Computed values

According to r2SCAN+rVV10 with HSE06 band edges, a tetragonal LiOH(001)/rhombohedral CdCN$_{2}$(01$\bar{1}$2) heterostructure has a valence offset (film less substrate) of -1.88 eV and a conduction offset (film less substrate) of 0.714 eV.